## monoclinic HfO2 (#14), W–H complex (W_Hf–H_i), charge +1, spin 1, about C1 symmetry, nucleus: O with 1 H at 0.98 Å, 1 W at 2.15 Å and 2 Hf at 2.20 to 2.25 Å, 2.15 Å from the atom with the most spin
r2SCAN on HSE06 geometries results
¹⁷O NQCC: -6.06 MHz
spin density integrated over the atom's Voronoi cell: 0.043 electrons

## alpha-Al2O3, Al-site Ni (Ni_Al), charge -1, spin 1, about C3 symmetry, nucleus: O with 3 Al at 1.81 to 1.92 Å and 1 Ni at 1.98 Å, 1.98 Å from the atom with the most spin, mean of 6 alike
r2SCAN on HSE06 geometries results
¹⁷O NQCC: 2.17 MHz
spin density integrated over the atom's Voronoi cell: 0.052 electrons